r2SCAN on HSE06 geometries predicts that F_i–Cl_O in monoclinic zirconium oxide (charge -1, spin 1/2, on the O site with 3 Zr at a mean 2.09 Å, about C1 symmetry, nucleus: Zr with 6 O at 2.12 to 2.30 Å and 1 Cl at 2.48 Å, with the most spin) (remark: not checked against measurements) has a quadrupole coupling eQVzz/h of ⁹¹Zr of -25.1 MHz. PBEsol on HSE06 geometries predicts that Mg on Hf's site next to Sr on Hf's site in HfZrO4 (Pc) (polar orthorhombic phase, Hf and Zr in alternate (001) planes, charge -1, spin 1/2, about C1 symmetry, nucleus: Zr with 7 O at 2.04 to 2.50 Å, 3.46 Å from the atom with the most spin) (remark: this charge is never the stable one) has a quadrupole coupling eQVzz/h of ⁹¹Zr of -62.8 MHz and a net spin on the atom (in its Voronoi cell) of -0.002 electrons.